Computed values

An F atom (in C4F6; bonded to C, and to Ti of the surface; F-C 1.38 Å, F-surface Ti 2.46 Å) of reacted hexafluorobutadiene (rearranged) on pristine anatase TiO2(101) (adsorption density 0.86 nm⁻²) was studied in r²SCAN+rVV10 (remark: other products may be lower), where its height z (z = 0 at the top heavy atom of the adsorbate-free surface) equals 1.4 Å.
Within r²SCAN+rVV10, an F atom (bonded to 2 Hf of the surface; F-surface Hf 2.08 to 2.16 Å) of reacted hexafluorobutadiene (split into C4F4 (on Hf and O) and 2 × F (on Hf)) on clean (001) face of HfO2 in the monoclinic phase (adsorption density 0.95 nm⁻²) (remark: the surface is metastable, as it has a lower form; other products may be lower) is found to have a height z (z = 0 at the top heavy atom of the adsorbate-free surface) of 0.3 Å.
Within r²SCAN+rVV10, a Cl atom (in Cl3Si; bonded to Si; Cl-Si 2.01 Å; one of 2 alike) of reacted SiCl4 (split into Cl3Si (on O) and Cl (on In)) on clean In2O3(111) (bixbyite, space group Ia-3) (adsorption density 0.56 nm⁻²) (remark: other products may be lower) is found to have a height z (z = 0 at the top heavy atom of the adsorbate-free surface) of 2.9 Å.
A C atom (in C5HF6O2; bonded to 3 F and C; C-F 1.33 to 1.38 Å, C-C 1.53 Å) of reacted hexafluoroacetylacetone (enol) (split into C5HF6O2 (on Y) and H (on O)) on fluorinated bixbyite Y2O3(111) surface (3.1 bridging F/nm²) (adsorption density 0.52 nm⁻²) was studied in r²SCAN+rVV10 (remark: other products may be lower), where its height z (z = 0 at the top heavy atom of the adsorbate-free surface) equals 1.9 Å.